Computed values

r2SCAN+rVV10 predicts that Fe replacing Cu (6-fold site) in cubic Cu3OTi3 in Fd-3m (sublattice concentration 1/12) has a substitution energy E_sub of 0.1 eV. r²SCAN gives the monoclinic Ag2Al(001) surface in C2/c (film thickness 6.9 Å) a surface energy of 0.9 J/m2. HSE06+D3(BJ) gives Cd replacing As in monoclinic AsS2Sb2 in C2/m (sublattice concentration 1/6) a calculated HOMO-LUMO gap of 0.000 eV. r²SCAN gives the monoclinic Al4As3InSb2(010) surface in Cm (film thickness 8.4 Å) an electron affinity of 4.0 eV.